[r2SCAN] AgCrTeO6 (space group Cc, no. 9), at 300 kelvin: frequency below which heat is carried in 100 nm grains (50%) = 74 cm-1, frequency below which heat is carried in 100 nm grains (90%) = 193 cm-1
[r2SCAN] NaNbSe2 (space group P63/mmc, no. 194), at 300 kelvin: frequency below which heat is carried in 100 nm grains (50%) = 102 cm-1, frequency below which heat is carried in 100 nm grains (90%) = 176 cm-1